{"formula": "AuCuMnRh", "sg": "I-4m2, No. 119", "xc": "r2SCAN", "electronic density of states N(E_F) with SO coupling [per eV per atom]": 0.57}
{"formula": "C12H13N3", "sg": "P-1, No. 2", "xc": "HSE06", "calculated band gap E_g [eV]": 3.19}
{"formula": "Ti3NiGa2C", "sg": "Fd-3m", "xc": "r2SCAN", "Bader partial charge averaged over Ti sites [e]": 1.43, "Bader partial charge averaged over Ni sites [e]": -0.97, "Bader partial charge averaged over Ga sites [e]": -0.58, "Bader partial charge averaged over C sites [e]": -2.17}
{"formula": "SrRhPdSn2", "sg": "I-4m2", "xc": "r2SCAN", "ħω_p [eV]": 4.70, "v_F,rms [×10⁵ m/s]": 5.77, "ρ·λ [×10⁻¹⁶ Ω m²]": 13.5, "minimum plasma frequency [eV]": 4.20, "maximum Drude plasma frequency [eV]": 4.93, "ρ × λ (best axis) [×10⁻¹⁶ Ω m²]": 11.6}
{"formula": "O8PdS2", "sg": "C2/m, No. 12", "xc": "r2SCAN+rVV10", "stiffness coefficient c44 [GPa]": 9.8, "stiffness coefficient c55 [GPa]": 21.0, "stiffness coefficient c66 [GPa]": 8.3, "stiffness coefficient c15 [GPa]": -7.8, "stiffness coefficient c25 [GPa]": -2.0, "stiffness coefficient c35 [GPa]": -10.6}
{"formula": "Mg2PtZn6", "sg": "P-3m1, No. 164", "xc": "r2SCAN", "V_zz at the Mg nucleus [×10²¹ V/m²]": 1.14, "Mg-site field-gradient asymmetry parameter": 0.00, "abs(C_Q) for Mg [MHz]": 5.48, "highest Mg NQR frequency [MHz]": 1.64, "V_zz at the Zn nucleus [×10²¹ V/m²]": -4.09, "Zn-site field-gradient asymmetry parameter": 0.86}
{"formula": "Mg3CuZn2", "sg": "Cmcm", "xc": "r2SCAN", "real part of the relative permittivity at 633 nm": -27, "imaginary permittivity ε″ at 633 nm": 20}
{"formula": "Ga4IrMg", "sg": "Pmma, No. 51", "xc": "r2SCAN", "maximum ρλ over the transport axes [×10⁻¹⁶ Ω m²]": 34.7}
{"formula": "AsOSiU", "sg": "Pmmn, No. 59", "xc": "r2SCAN", "ħω_p [eV]": 3.14, "v_F,rms [×10⁵ m/s]": 4.86, "ρ·λ [×10⁻¹⁶ Ω m²]": 26.2, "minimum plasma frequency [eV]": 0.38, "maximum Drude plasma frequency [eV]": 4.23, "ρ × λ (best axis) [×10⁻¹⁶ Ω m²]": 13.7}
{"formula": "BaSiB2Se6", "sg": "P1", "xc": "r2SCAN", "stiffness coefficient c24 [GPa]": 3.3, "stiffness coefficient c25 [GPa]": 1.8, "stiffness coefficient c26 [GPa]": 3.1, "stiffness coefficient c34 [GPa]": 4.3, "stiffness coefficient c35 [GPa]": -5.5, "stiffness coefficient c36 [GPa]": 2.2}
{"formula": "BeBr2H2", "sg": "C2/c, No. 15", "xc": "r2SCAN+rVV10", "m*_h,a [m_e]": 0.89, "b-axis hole mass m_h,b [m_e]": 0.89}
{"formula": "Fe2GaY6", "sg": "Immm, No. 71", "xc": "r2SCAN", "total magnetic moment per atom [μ_B/atom]": 0.00}
{"formula": "Ag6F12Sn", "sg": "R-3, No. 148", "xc": "r2SCAN", "remark": "metallic, and in good metals electrons carry most of the heat", "Pugh ratio (K/G)": 6.17, "longitudinal acoustic velocity [km/s]": 3.62, "transverse wave speed c_T [km/s]": 1.32, "mean sound speed [km/s]": 1.50, "Debye temperature [K]": 181, "minimal lattice thermal conductivity (k_min) [W/(m K)]": 0.57}
{"formula": "AgGa3", "sg": "Pmm2", "xc": "r2SCAN", "electronic DOS at the Fermi energy [per eV per atom]": 0.28}
{"formula": "TaCo2Al5", "sg": "I4/mmm", "xc": "r2SCAN", "volume [Å³/atom]": 13.5}
{"formula": "C3N3OZr8", "sg": "R-3m, No. 166", "xc": "r2SCAN", "V_zz at the C nucleus [×10²¹ V/m²]": 0.30, "C-site field-gradient asymmetry parameter": 0.19, "V_zz at the O nucleus [×10²¹ V/m²]": 0.91, "O-site field-gradient asymmetry parameter": 0.00, "abs(C_Q) for O [MHz]": 0.561, "highest O NQR frequency [MHz]": 0.168}
{"formula": "PmRb3S6Sm2", "sg": "C2/m, No. 12", "xc": "r2SCAN+rVV10 shifted to the HSE06 gap", "remark": "4f levels left out", "direct optical absorption onset E_onset at 1 μm⁻¹ [eV]": 3.65, "calculated blueshift of the absorption onset from the bandgap [eV]": 0.51, "direct optical absorption onset E_onset at 10 μm⁻¹ [eV]": 3.74, "optical absorption coefficient for vertical transitions at a wavelength of 589 nm [per μm]": 0.00, "limiting efficiency of a 0.5-micrometre-thick solar cell based on the direct absorption spectrum [%]": 0.6}
{"formula": "AsF6HK2", "sg": "P1, No. 1", "xc": "r2SCAN shifted to the HSE06 gap", "direct optical absorption onset E_onset at 1 μm⁻¹ [eV]": 6.55, "calculated blueshift of the absorption onset from the bandgap [eV]": 0.06, "direct optical absorption onset E_onset at 10 μm⁻¹ [eV]": 6.55, "optical absorption coefficient for vertical transitions at a wavelength of 589 nm [per μm]": 0.00, "limiting efficiency of a 0.5-micrometre-thick solar cell based on the direct absorption spectrum [%]": 0.0}
{"formula": "MoSe2Te6W3", "sg": "P-6m2, No. 187", "xc": "r2SCAN+rVV10", "formation energy [eV/atom]": -0.23}
{"formula": "CuGeIr2", "sg": "Fm-3m, No. 225", "xc": "r2SCAN", "minimum Ir–Cu interatomic distance [Å]": 2.59, "minimum Ir–Ge interatomic distance [Å]": 2.59}
{"formula": "trirutile F6Fe2Li", "sg": "P42/mnm, No. 136", "xc": "r2SCAN+U", "shear modulus [GPa]": 39.6, "Young's modulus E [GPa]": 103, "ν": 0.30, "crystallographic density D_x [g/cm^3]": 3.89, "modulus of hydrostatic compression [GPa]": 88.0, "universal anisotropy": 1.1}
{"formula": "Ag4Sn2Sr3", "sg": "C2/m, No. 12", "xc": "r2SCAN", "real part of the relative permittivity at 633 nm": -3.6, "imaginary permittivity ε″ at 633 nm": 19}
{"formula": "Pt3S8Te", "sg": "R-3m, No. 166", "xc": "r2SCAN+rVV10 shifted to the HSE06 gap", "zero-frequency electronic refractive index": 3.95, "optical permittivity ε_opt": 15.6, "optical constant n at 589 nm": 3.97, "long-wavelength refractive-index anisotropy": 0.798, "optical anisotropy Δn (589 nm)": 0.285, "direct optical absorption onset E_onset at 1 μm⁻¹ [eV]": 0.74}
{"formula": "Sr5Bi2As", "sg": "Pnma", "xc": "r2SCAN+rVV10", "average Bader volume of Sr [Å3]": 23.0, "average Bader volume of Bi [Å3]": 58.8, "average Bader volume of As [Å3]": 47.7}